First-principles data

crystal & system & functional & remark & cation–anion polar displacement along the film normal in cation plane 8 [angstrom] \\
\hline
a shorted capacitor of wurtzite Al0.67Sc0.33N (0001) between Al(111) electrodes & 8 cation planes thick, ordered alloy with zigzag chains of the rarer cation, fcc Al strained to fit the film, abrupt single-domain model, with 1/3 N removed for each outermost cation at its top interface, polarized away from the top interface, planes counted from the interface that the polarization points away from & r²SCAN+rVV10 & not checked against measurements & 0.55 \\
wurtzite Al0.67Sc0.33N(0001) capacitor with short-circuited Pt(111) electrodes & 8 cation planes thick, ordered alloy with zigzag chains of the rarer cation, fcc Pt strained to fit the film, abrupt single-domain model, with 1/3 N removed for each outermost cation at its top interface, polarized away from the top interface, planes counted from the interface that the polarization points away from & r²SCAN+rVV10 & not checked against measurements & 0.57 \\